Simulation summary

r2SCAN predicts that Mn4Cu5O8 (C2/m, no. 12) has a formation energy of -1.3 eV per atom.